Crystal  Symmetry  System  Method  Remark  Result
Si dangling bond (Si₂Ge back-bonds) near the interface of SiO2 with Si0.75Ge0.25(110) strained to the Si lattice  -  0.8 Å into the Si0.75Ge0.25 from interface 2, total charge 0, reaction: Si• + HF → Si-F + H  r²SCAN  one path at one site in one model; the released atom ends up bonded, not free; only H's modes are counted; not checked against measurements  ΔZPE of the forward barrier for H -0.221 eV; ZPE correction to the forward barrier (D) -0.156 eV; zero-point vibrational energy correction to the reverse activation barrier, ordinary hydrogen (¹H) -0.087 eV; ΔZPE‡_rev (D) -0.062 eV; ZPE correction to the reaction energy (H) -0.134 eV; zero-point energy correction to the reaction energy, with deuterium -0.095 eV
surface reaction Si3H8* → SiH3SiH2SiH2* + H* on the (110) face of CsCl-type RuSi with mixed Ru–Si termination and 3.1 preadsorbed PF3 per nm²  -  simulation cell of 0.97 nm² in the surface plane  r²SCAN+rVV10//rev-vdW-DF2  the same calculation in rev-vdW-DF2 missed its lab check on clean surfaces' barriers; the top lies below the separated reactants or products  TS energy vs. gas-phase reactant -2.68 eV; transition-state destabilization relative to the clean surface, both energies referenced to the gas (positive = less stable) 0.78 eV
a parallel bilayer of MgCl2 on SnS2 in AbC BcA stacking  -  sites lettered from the bottom, anions in capitals, strained to a common lattice  HSE06-D3(BJ) on r²SCAN+rVV10 geometries  not checked against measurements  Δφ (electrostatic potential in vacuum, above minus below) 63.6 mV
perovskite-type BaTiO3 containing 4 K on Ba sites and 4 Ta on Ti sites per 8 formula units  -  unstressed Cc phase, one quasi-random configuration, a ≤ b ≤ c in the pseudocubic frame  PBEsol on r²SCAN+rVV10 geometries  this method missed its lab check  ε_∞,aa 5.64; optical dielectric constant along the b axis 5.51; high-frequency dielectric constant along c 5.51
wet-etch step in which aqueous HF2⁻ breaks the Si-O bond of the SiO2 cluster model Si(OH)2F-OSiH3  -  explicit solvation by 6 further H2O, 1 mol dm⁻³ etchant, by an associative mechanism  ωB97M-V/C-PCM//B3LYP-D4  this method missed its lab check  largest free energy barrier at 25 °C measured from the reactants or any preceding minimum 42.9 kJ/mol; lg(k/s⁻¹) per bond from Eyring theory at 25 °C and c(etchant) = 1 mol/L 5.3
reaction AlCl2F* → AlCl2* + F* on Al/Ir-terminated IrAl(110) precovered with 11.7 F per nm²  -  simulation cell of 1.02 nm² in the surface plane  harmonic transition-state theory on RPBE//rev-vdW-DF2  the layer has a lower arrangement that the search missed; the surface itself rearranges; the layer rearranges into a higher form than its reference, and a lower one may exist; may include a further rebuilding of the surface; any barrier to entering the layer is left out; only an estimate, as no saddle converged; may be too fast, as any rise to the separated fragments isn't counted  base-10 logarithm of the reaction probability per incident gas molecule at 300 °C, if not blocked by the layer -15.9
a-InGaZnO4 with interstitial H  -  model 1 (168 atoms/cell)  r²SCAN + transition-state theory  a learned potential made the glass; the activation energy is too high, to judge by measurements  log₁₀(D / cm² s⁻¹) in charge state +1 at 100 °C -16.1
elemental silicon  Fd-3m  interstitial molybdenum atom at a 90° Shockley partial dislocation, Burgers vector 1/6⟨112⟩, line along ⟨110⟩, glide plane (111), core structure: glide set, with the single-period reconstruction, one defect per 15.4 Å of line  r²SCAN  this method missed its lab check; the clean core has a lower form, which was corrected for  binding energy to the dislocation in charge state 0 (positive = attractive) 0.58 eV; binding energy to the dislocation in charge state +1 (positive = attractive) 0.51 eV
clean GaN(10-10) surface  -  ordered monolayer of the phosphonic acid C4H11O3P (R-PO(OH)2 → RPO3H* + H*, R = butyl, H* on a surface anion)  optB88-vdW on rev-vdW-DF2 geometries  this kind of calculation missed its lab check; at one density or more, protons moved, so the layer isn't quite the equation's product  molecular areal density of lowest energy per molecule (candidates 2.43, 3.04 and 4.06) 3.04 molecules/nm²
an extra Ca atom in amorphous Si2N2O  -  mean over cells' lowest sites  r²SCAN  not checked against measurements; a learned potential made the glass; the guest binds to a flaw of the glass in some cells; a charge between them is left out, as it didn't stay on the guest  transition level ε(2+/0) measured from the VBM 1.41 eV
amorphous Ga2O3  -  O atom (bonded to 3 Ga; 2.38 Å from the defect) at an O vacancy holding one H (charge -1; as H on metal; the missing O was bonded to 3 Ga; nearest metals Ga at 1.5 Å, Ga at 1.7 Å, Ga at 2.0 Å, Ga at 3.1 Å and Ga at 3.3 Å)  HSE06 on r²SCAN geometries  such values missed their lab check; a learned potential made the glass; metals trap two of the electrons  ¹⁷O quadrupole coupling constant (C_Q) 5.65 MHz
a-SnO2  -  one triplet O2 molecule, lowest-energy interstitial site of one cell, centre 2.67 Å from the nearest pristine host atom, shortest nonbonded contact O···O 2.63 Å  rev-vdW-DF2 on r²SCAN+rVV10 geometries  not checked against measurements; a learned potential made the glass; the search can miss sites where the gas takes an electron or reacts  dissolution energy (referenced to the free gas, negative if favorable) 0.01 eV